{"compound": "COOH adsorbed on Si-terminated hexagonal MoSi2(10-11)", "method": "rev-vdW-DF2", "remark": "the surface itself rearranges", "shortest O–Si bond length between adsorbate and surface [angstrom]": 1.73, "shortest C–Mo bond length between adsorbate and surface [angstrom]": 2.19, "length of the longest O-C bond within the adsorbed species [angstrom]": 1.33, "d(O–H) in the adsorbate [angstrom]": 0.98}
{"compound": "iPrOH adsorbed on bare NiSi(010), in the setting Pnma, whose b is the shortest axis", "system": "molecular adsorption, coverage 0.89 nm⁻²", "method": "r2SCAN+rVV10", "remark": "the thin slab distorts; the surface is metastable, as it has a lower form", "shortest bond from adsorbate O to surface Si [angstrom]": 1.84, "largest Δd(C-O) on adsorption [angstrom]": 0.067, "largest Δd(O-H) on adsorption [angstrom]": 0.041, "largest change in carbon-carbon bond length on adsorption [angstrom]": -0.013}
{"compound": "MeOH adsorbed on bare CoSi2(111), ending in a Si-Co-Si trilayer", "system": "molecular adsorption, coverage 0.91 nm⁻²", "method": "r2SCAN+rVV10", "shortest bond from adsorbate O to surface Si [angstrom]": 1.91, "largest Δd(C-O) on adsorption [angstrom]": 0.042, "largest Δd(O-H) on adsorption [angstrom]": 0.015, "largest Δd(C-H) on adsorption [angstrom]": -0.008}
{"compound": "atomic O adsorbed on amorphous Si3N4 with 4.3 NH2 and 4.3 NH per nm²", "system": "surface coverage 0.86 /nm²", "method": "r2SCAN+rVV10", "remark": "one small patch, and a learned potential made the glass; the surface is metastable, as it has a lower form; a bond of the surface opens", "shortest bond from adsorbate O to surface Si [angstrom]": 1.67, "shortest bond from adsorbate O to surface N [angstrom]": 1.48}
{"compound": "tBuCOOH adsorbed on dried amorphous SiO2, with strained, exposed Si and 1.4 free OH per nm²", "system": "molecular adsorption, coverage 0.69 nm⁻²", "method": "r2SCAN+rVV10", "remark": "one small patch, and a learned potential made the glass; the surface is metastable, as it has a lower form; at best metastable, as a reacted form is lower in r2SCAN+rVV10", "shortest bond from adsorbate O to surface Si [angstrom]": 1.78, "shortest H···acceptor distance in an O-H···O hydrogen bond from the adsorbate [angstrom]": 1.39, "largest Δd(O-H) on adsorption [angstrom]": 0.104, "largest Δd(C-O) on adsorption [angstrom]": -0.072, "largest change in carbon-carbon bond length on adsorption [angstrom]": 0.023}
{"compound": "SiH2OC(CH3)(CHC(CH3)(O))/IrSi(011) (Si-terminated, cell axes b < a < c)", "method": "rev-vdW-DF2", "remark": "some starts fell apart, so it may be short-lived", "shortest O–Si bond length between adsorbate and surface [angstrom]": 1.69, "shortest C–Si bond length between adsorbate and surface [angstrom]": 1.96, "shortest Si–Ir bond length between adsorbate and surface [angstrom]": 2.34, "shortest H–Ir bond length between adsorbate and surface [angstrom]": 1.70, "longest C–C bond in the adsorbed species [angstrom]": 1.52, "length of the longest C-O bond within the adsorbed species [angstrom]": 1.44}
{"compound": "surface-bound H2O on PtSi (011) in the b < a < c axis setting, Si-terminated", "method": "rev-vdW-DF2", "shortest O–Si bond length between adsorbate and surface [angstrom]": 1.97, "d(O–H) in the adsorbate [angstrom]": 0.99}